Simulation summary

[DFT-HSE06] monoclinic Na4Ag2I5Cl (space group C2/m) (remark: doubtful: it includes the strain energy of another functional's geometry): energy of mixing from Na2AgCl3 and Na2AgI3 in the Immm structure = 2.005 meV/atom
[DFT-HSE06] monoclinic Na4Ag2ICl5 (space group C2/m) (remark: doubtful: it includes the strain energy of another functional's geometry): energy of mixing from Na2AgCl3 and Na2AgI3 in the Immm structure = 15.85 meV/atom